{"formula": "NaCu2", "sg": "Fd-3m, #227", "case": "Zn substituting for Cu, on 1 of 16 sublattice sites", "xc": "DFT-PBEsol", "substitution energy [eV]": -0.4}
{"formula": "Ge3Sn", "sg": "P3m1, #156", "case": "Ga substituting for Ge (next to 1 Ge and 3 Sn), on 1 of 27 sublattice sites", "xc": "PET-OMAD-S (machine-learned potential)", "substitution energy [eV]": 0.2}
{"formula": "alpha-ThSi2-type LaSi2", "case": "Lu substituting for La, on 1 of 10 sublattice sites", "xc": "DFT-PBE", "substitution energy [eV]": 0.9}
{"formula": "SnSSe", "sg": "P3m1", "case": "N substituting for S (site 2 of 3), 1 in 12", "xc": "PBE+D3(BJ)", "substitution energy [eV]": 3.1}
{"formula": "AlBSb2", "sg": "R3m, #160", "case": "Si substituting for B, on 1 of 7 sublattice sites", "xc": "DFT-r2SCAN", "substitution energy [eV]": -0.4}
{"formula": "Ge", "case": "substitutional P atom, on 1 of 54 sublattice sites", "xc": "DFT-PBE", "remark": "doubtful", "substitution energy [eV]": 0.1}
{"formula": "BiSbSTe2", "sg": "R3m", "case": "Pb substituting for Sb, 1 in 7", "xc": "DFT (LDA)", "remark": "doubtful: it includes the strain energy of another functional's geometry", "substitution energy [eV]": 0.0}
{"formula": "Li2CdSiGe2", "sg": "R3m, #160", "case": "Zn substituting for Li (site 2 of 2), on 1 of 8 sublattice sites", "xc": "DFT-PBE", "substitution energy [eV]": 1.1}
{"formula": "eta2-AlCu", "case": "Si substituting for Al (next to 6 Al and 6 Cu), on 1 of 15 sublattice sites", "xc": "MACE-MPA-0 (machine-learned potential)", "substitution energy [eV]": 0.6}
{"formula": "Pb2SSe", "sg": "R-3m", "case": "Bi substituting for Pb, under +1.5% of biaxial strain in the (0001) plane ({111} on the underlying cubic axes), 1 in 14", "xc": "SCAN", "remark": "doubtful", "substitution energy [eV]": 1.0}
{"formula": "beta-Si3N4", "sg": "P63/m", "case": "Al substituting for Si, 1 in 12", "xc": "DFT-PBE", "substitution energy [eV]": 1.3}
{"formula": "Li2Mg", "sg": "Cmcm, #63", "case": "Pb substituting for Mg, on 1 of 12 sublattice sites", "xc": "PBE+D3(BJ)", "remark": "doubtful: it includes the strain energy of another functional's geometry", "substitution energy [eV]": -1.3}
{"formula": "B2 LiHg", "case": "Ag substituting for Hg, on 1 of 16 sublattice sites", "xc": "DFT-r2SCAN", "remark": "doubtful", "substitution energy [eV]": 0.3}
{"formula": "HfSiC2", "sg": "R3m, #160", "case": "Al substituting for Si, on 1 of 7 sublattice sites", "xc": "MACE-MPA-0 (machine-learned potential)", "substitution energy [eV]": 0.0}
{"formula": "Sn3Ge4Si3", "sg": "Cm, #8", "case": "Al substituting for Si (site 2 of 3), on 1 of 9 sublattice sites", "xc": "DFT-PBEsol", "remark": "doubtful: the k-mesh, or the interpolation on it, may be too coarse", "substitution energy [eV]": 0.2}
{"formula": "SnSiO4", "sg": "Cmmm, #65", "case": "Al substituting for Si, on 1 of 4 sublattice sites", "xc": "DFT-PBEsol", "substitution energy [eV]": 0.7}
{"formula": "Ge2STe", "sg": "Cm, #8", "case": "C substituting for Ge (site 4 of 4), on 1 of 16 sublattice sites", "xc": "DFT-PBEsol", "substitution energy [eV]": 3.8}
{"formula": "rock salt AgCl", "case": "Cd substituting for Ag, on 1 of 16 sublattice sites", "xc": "MACE-MPA-0 (machine-learned potential)", "substitution energy [eV]": -0.9}
{"formula": "HfZr3C3N", "sg": "R3m, #160", "case": "W substituting for Hf, on 1 of 4 sublattice sites", "xc": "DFT-r2SCAN", "remark": "doubtful: it includes the strain energy of another functional's geometry", "substitution energy [eV]": 3.5}
{"formula": "alpha-Ti", "case": "substitutional Hf atom, doped at 1 in 36, biaxially strained by +1.6% in the (0001) plane", "xc": "DFT-PBEsol", "substitution energy [eV]": 0.1}
{"formula": "Zr3TiSi4", "sg": "Pm, #6", "case": "Al substituting for Si (site 2 of 4), on 1 of 16 sublattice sites", "xc": "DFT (LDA)", "remark": "doubtful: it includes the strain energy of another functional's geometry", "substitution energy [eV]": 0.9}
{"formula": "8H-ZnS", "sg": "P63mc", "case": "Sb substituting for S (site 4 of 4), 1 in 24", "xc": "DFT-PBE", "remark": "doubtful: it includes the strain energy of another functional's geometry", "substitution energy [eV]": 3.4}
{"formula": "GaAl2N3", "sg": "P3m1, #156", "case": "Sn substituting for Al (site 2 of 2), on 1 of 8 sublattice sites", "xc": "MACE-MPA-0 (machine-learned potential)", "substitution energy [eV]": 3.7}
{"formula": "SnGeTiSiO8", "sg": "Imm2, #44", "case": "P substituting for O (next to 1 Ge, 1 Si and 1 Ti), on 1 of 24 sublattice sites", "xc": "DFT-PBEsol", "substitution energy [eV]": 6.2}
{"formula": "rutile-type IrO2", "case": "Ta substituting for Ir, on 1 of 8 sublattice sites", "xc": "SCAN", "remark": "doubtful: it includes the strain energy of another functional's geometry", "substitution energy [eV]": -6.4}
{"formula": "MgZnGeO4", "sg": "Imma, #74", "case": "Cu substituting for Zn, on 1 of 4 sublattice sites", "xc": "DFT-PBE", "substitution energy [eV]": 2.1}
{"formula": "TiTaSi4", "sg": "C2, #5", "case": "Zr substituting for Ti, on 1 of 5 sublattice sites", "xc": "r2SCAN+SOC", "remark": "doubtful: it includes the strain energy of another functional's geometry", "substitution energy [eV]": 0.0}
{"formula": "SnGe4SeTe4", "sg": "Cm, #8", "case": "As substituting for Te (site 4 of 4), on 1 of 12 sublattice sites", "xc": "r2SCAN+rVV10", "substitution energy [eV]": 0.4}
{"formula": "SnSiGe2", "sg": "P-4m2, #115", "case": "C substituting for Ge, on 1 of 16 sublattice sites", "xc": "AM05", "remark": "doubtful: it includes the strain energy of another functional's geometry", "substitution energy [eV]": 1.9}
{"formula": "Ti4Mo4C5", "sg": "Cm, #8", "case": "Hf substituting for Ti (site 2 of 3), on 1 of 8 sublattice sites", "xc": "DFT-r2SCAN", "substitution energy [eV]": 0.1}
{"formula": "YInGa2N4", "sg": "I-4", "case": "Pb substituting for Y, 1 in 4", "xc": "SevenNet-l3i5+D3(BJ) (machine-learned potential)", "substitution energy [eV]": 4.7}
{"formula": "CoCuAl2", "sg": "P4/mmm", "case": "Zn substituting for Al, 1 in 16", "xc": "PET-OMat-S (machine-learned potential)", "substitution energy [eV]": 0.7}